MoP in P-6m2, free-standing 0.65 nm thick (11-20) film, 4 atomic layers, with 5.6 H atoms/nm² adsorbed in an ordered layer on the top face | PBEsol on rescaled r²SCAN geometries (remark: not checked against measurements) | hydrogen adsorption energy ΔE_ads per adatom (referenced to ½ H₂, negative if favorable, without zero-point correction): -0.69 eV